Calculated properties

When N on O's site near the interface of amorphous Al2O3 on amorphous In3GaZn2O8 (0.1 Å into the amorphous In3GaZn2O8 from interface 1, at a site bonded to 1 Al + 1 Ga + 1 In) is calculated with TASK (remark: one site in one model; a metastable level in HSE06; the glass itself may hold the carrier; includes a wider rearrangement of the stack; an unsure charge correction; its depth differs with its charge; the same calculation in HSE06 missed its lab check), the transition level above valence band of amorphous In3GaZn2O8 (+3/+2) is 1.79 eV.

When interstitial oxygen near the interface between amorphous HfO2 and the underlying amorphous In3GaZn2O8 (in a-In3GaZn2O8 0.5 Å from interface 2, nearest neighbours 1 Hf + 1 O + 2 Zn when q = 0, 2 Hf + 1 Zn when q = -2) is calculated with HISS (remark: one site in one model; a metastable level in HSE06; includes a wider rearrangement of the stack; the defect moves or rebonds away from this site; the same calculation in HSE06 missed its lab check), the transition level above valence band of amorphous In3GaZn2O8 (-1/-2) is 1.49 eV.